Simulation summary

crystal & space group & case & method & result \\
\hline
monoclinic Y$_{7}$Ga$_{3}$N$_{2}$ & P2/m & Cd$_\text{Ga}$ defect (16-fold site), 1 in 6 & PBEsol & density of states within about 0.4 eV of the Fermi level 0.535 states/eV per atom \\
rhombohedral potassium hexafluoroosmate(V) (KOsF$_{6}$) & R$\bar{3}$ & (11$\bar{2}$0) face, 11.3 Å film & PBEsol & largest spin moment on one atom 2.075 μB \\